DFT results

With optB88-vdW//r2SCAN+rVV10, we obtain for the reaction MoCl5 → MoCl4* + Cl* at a full inhibitor layer of acetone (bound by acetone → C3H5O* + ½ H2; 3.4 per nm²), less one molecule per cell, on pristine TiN(100) (supercell area of 1.78 nm²) (remark: not checked against measurements; from a constrained structure, not a true saddle) an apparent activation energy relative to the separated reactants of -2.92 eV, an activation barrier from the adsorbed state of 0.88 eV and a ΔE_TS = E_TS(with inhibitor) − E_TS(without inhibitor), best site on each surface of 2.15 eV.
With r2SCAN+rVV10, we obtain for the reaction C4H9S* → C4H8 + S* + H* at a full inhibitor layer of butanethiol (bound by BuSH + F* → C4H9S* + HF; 4.2 per nm²) on HfO2 (amorphous, 6.7 surface F per nm²) (supercell area of 1.19 nm²) (remark: one patch of a glass that a learned potential made; the slab has a lower form) a d(H–O) of the new bond in the product of 0.97 Å.
Calculations on the reaction [C6H6N]H* + Ru(EtCp)2 → [C6H6N]Ru(EtCp)* + EtCpH (Ru(EtCp)2 = bis(ethylcyclopentadienyl)ruthenium) at a full inhibitor layer of aniline (bound by aniline → C6H6N* + ½ H2; 4.0 per nm²), less one molecule per cell, on Ru(0001), with a quarter layer of O in hcp hollows (2×2) (1.76 nm² cell, gas at 10 Pa) with transition-state theory on r2SCAN+rVV10 (remark: not checked against measurements; with estimated vibrations) yield a log10 of the attempt frequency for reaction from the adsorbed state in s⁻¹ at 250 °C of 14.1 and a log10 of the rate constant from the adsorbed state in s⁻¹ at 250 °C of -8.6.
Calculations on HfCl4 adsorbed on a full inhibitor layer of (tert-butyl)(dimethylamino)dimethylsilane (bound by SiMe2(tBu)(NMe2) + H* → SiC6H15* + C2H7N; 2.1 per nm²), less one molecule per cell, on a-SiO2 with a surface OH coverage of 4.1 per nm² (supercell area of 1.45 nm²) with HSE06-D3(BJ)//r2SCAN+rVV10 (remark: not checked against measurements; one patch of a glass that a learned potential made; the slab has a lower form) yield an energy of molecular adsorption, with negative values meaning bound of -1.26 eV.
With optB88-vdW//r2SCAN+rVV10, we obtain for the reaction SiH2I2 → SiH2I* + I* at a full inhibitor layer of butanethiol (bound by BuSH → C4H9S* + ½ H2; 6.1 per nm²) on clean W(110) surface (supercell area of 1.48 nm²) (remark: not checked against measurements; other bonds change too; the inhibitors move aside, over an unknown barrier) an energy of the adsorbed products relative to the separated reactants of 0.30 eV.